Simulation summary

Rb<sub>2</sub>Na<sub>2</sub>Mg<sub>3</sub>ZnAs<sub>4</sub> (space group Fmm2) by vdW-DF2 => E<sub>mix</sub> (ref. RbNaMg<sub>2</sub>As<sub>2</sub> and RbNaZn<sub>2</sub>As<sub>2</sub>, both P4mm) -6.426 meV/atom